Calculations on BiBaNa (P$\bar{6}$2m, no. 189) with r²SCAN yield an elastic shear modulus of 18 GPa and a Young's modulus E of 44 GPa.
With r²SCAN, we obtain for the Co$_{2}$GeAs$_{3}$(100) surface (P2$_{1}$, no. 4) a workfunction of 4.82 eV.
Calculations on the GdKO$_{2}$(10$\bar{1}$4) surface (R$\bar{3}$m, no. 166) with r²SCAN yield an IP of 3.87 eV.
Calculations on Sm2Th2UO10 (R-3m) with r²SCAN yield an elastic shear modulus of 84 GPa and a Young's modulus E of 218 GPa.
With HSE, we obtain for AlSe (P63/mmc) a calculated energy gap of 2.34 eV.
Calculations on Sc2FeRh (Fm-3m) with r²SCAN yield a cell volume per atom of 16.7 A^3/atom.
With HSE, we obtain for KGa3Cl8 (P2/c) a calculated energy gap of 4.95 eV.
With r2SCAN+U, we obtain for the VCr$_{3}$O$_{6}$(10$\bar{1}$4) surface (R$\bar{3}$, no. 148) an IP of 4.60 eV.